Q: What does PET-OMAD-S (machine-learned potential) give for Sn3Pb3STe5 (Cm)?
A: The bulk modulus is 41 GPa.

Q: What does hybrid DFT (HSE06) give for tetragonal Mg<sub>2</sub>NaAlTe<sub>4</sub> (No. 121)?
A: The volume is 34 Å³ per atom.

Q: What does DFT (r2SCAN) give for CoLi5SeO2 (P4/mmm)?
A: The mean electron mass is 0.41 electron masses.

Task: estimate the SevenNet-l3i5 (machine-learned potential) result for trigonal LuZrSbO<sub>6</sub> (No. 149).
Answer: shear modulus (Hill average) 69.81 GPa, Young's modulus (Hill average) 180.7 GPa, elastic constant C11 284.7 GPa, elastic constant C12 135.2 GPa, elastic constant C13 100.2 GPa and elastic constant C33 157.2 GPa

Task: estimate the v2-sregTM result for Mo2NiCo (P4/mmm) (on the lattice of Mo2RhCo).
Answer: net moment 0.2 μB per atom

Q: What does hybrid DFT (HSE06) give for trigonal Sn<sub>3</sub>Ge<sub>2</sub>C<sub>7</sub> (No. 156)?
A: The calculated band gap is 0.0 eV.

Q: What does DFT (PBEsol) give for LaYFe2CGe2 (Cm)?
A: The energy of formation is -0.6 eV per atom.

Q: What does MACE-MPA-0 (machine-learned potential) give for Cd2GeS4 (I-42m) (remark: without LO-TO splitting)?
A: The top optical phonon is 363 cm⁻¹.